Computed values

## orthorhombic Ti₁₁B₁₈C₂ [Immm]
r2SCAN results
bulk modulus: 263 GPa

## monoclinic SiO₂ [C2/m]
r2SCAN results
bulk modulus: 256 GPa
experimental value: SiO2 (amorphous, fused quartz): bulk modulus = 36.4 GPa (ultrasonic)

## hexagonal ReC [P6̄m2]
r2SCAN results
bulk modulus: 435 GPa

## orthorhombic NiZrSi [Pnma]
r2SCAN results
bulk modulus: 173 GPa

## trigonal NbCu₃Te₄ [P3m1]
r2SCAN+rVV10 results
bulk modulus: 65 GPa

## trigonal GaAgPo₂ [P3m1]
r2SCAN+rVV10 results
bulk modulus: 40 GPa

## monoclinic Ti₃Hf₂C₄ [C2/m]
r2SCAN results
bulk modulus: 202 GPa

## monoclinic Al₂ScYO₆ [C2/c]
r2SCAN results
bulk modulus: 148 GPa

## cubic RhCo₄Ni₄S₈ [F4̄3m]
r2SCAN results
bulk modulus: 91 GPa

## hexagonal Nb₃MgO₆ [P6₃22]
r2SCAN results
bulk modulus: 146 GPa

## BiOsO4 [Cmcm]
r2SCAN results
bulk modulus: 145 GPa

## cubic AlCoMn₂ [F4̄3m]
r2SCAN results
bulk modulus: 105 GPa